1. substrate-free HfO2 film 4 cation layers thick, cut parallel to the (010) plane of the monoclinic P21/c crystal, clean surface: r2SCAN+rVV10 (remark: not checked against measurements; it may have no barrier to the lower form; only metastable) average cation Bader charge in cation layer 1 from the surface (averaged over both surfaces) 2.58 e, average cation Bader charge in cation layer 2 from the surface (averaged over both surfaces) 2.65 e
2. isolated slab with 6 metal-atom layers built from bulk ferroelectric Pca21 ZrO2 in the (010) orientation, polar along c, 1 × (2 N in place of 3 O) on each face of the 27 Å² cell: r2SCAN+rVV10 (remark: not checked against measurements) average cation Bader charge in cation layer 1 from the surface (averaged over both surfaces) 2.40 e, average cation Bader charge in cation layer 2 from the surface (averaged over both surfaces) 2.59 e, average cation Bader charge in cation layer 3 from the surface (averaged over both surfaces) 2.68 e
3. isolated slab with 8 metal-atom layers built from bulk ferroelectric Pca21 Hf0.5Zr0.5O2 in the (110) orientation, +3% in-plane biaxial strain, no adsorbates, polar axis along [001], Hf and Zr on alternating planes: r2SCAN+rVV10 (remark: not checked against measurements) average cation Bader charge in cation layer 1 from the surface (averaged over both surfaces) 2.59 e, average cation Bader charge in cation layer 2 from the surface (averaged over both surfaces) 2.66 e, average cation Bader charge in cation layer 3 from the surface (averaged over both surfaces) 2.67 e, average cation Bader charge in cation layer 4 from the surface (averaged over both surfaces) 2.68 e